We ran DFT-r2SCAN on Au on Zr's site in ZrO2 (Pca21) and found that its shortest Au–O bond length, q = -3 is 2.07 angstrom and its off-centre displacement of the Au atom at charge -3 is 1.06 angstrom.
When the band of the rock of CH3 bonded to N (the 3rd highest in wavenumber of 3 such; 4 modes per cell) at the reacting site before the step O-H* + O-Hf(C5H5)(NMe2)2* → (O)2Hf(C5H5)(NMe2)* + HNMe2 (earlier: HfCp(NMe2)3 binds at O-H and loses NMe2 as HNMe2) on amorphous SiO2 with 4.1 OH/nm² (supercell cross-section 1.5 nm²) is calculated with rev-vdW-DF2 (remark: such values missed their lab check in r2SCAN+rVV10; one small patch, and a learned potential made the glass), the intensity-weighted harmonic frequency ΣI_iω_i/ΣI_i is 1040 cm-1.
We ran transition-state theory on RPBE//r2SCAN+rVV10 on the reaction Cl* + SiMe3* → SiMe3Cl (ligand's removal by a reducing agent's fragment; following SiMe3Cl → SiMe3* + Cl*; the grafted Si is bonded to one Al of the surface) on bare Al(111) surface (periodic surface cell, 1.10 nm²) (remark: not checked against measurements) and found that its common logarithm of the reaction rate constant over the barrier (s⁻¹) at T = 100 °C is -3.9, its common logarithm of the reaction rate constant over the barrier (s⁻¹) at T = 200 °C is -0.5, its common logarithm of the reaction rate constant over the barrier (s⁻¹) at T = 300 °C is 1.7 and its common logarithm of the reaction rate constant over the barrier (s⁻¹) at T = 400 °C is 3.2.
When Ni(PF3)3 adsorbed on the Al(CH3)-precovered (4.9 nm⁻²), Al/Ni-terminated NiAl(110) surface (cell cross-section 1.64 nm^2) is calculated with optB88-vdW//rev-vdW-DF2 (remark: the same calculation in rev-vdW-DF2 missed its lab check on clean surfaces), the ΔE_form (ref. Ni(s), HF(g), PH3(g), H2(g)) is -7.31 eV and the change in adsorbate binding energy from the clean surface (positive = weakened, negative = strengthened) is -0.10 eV.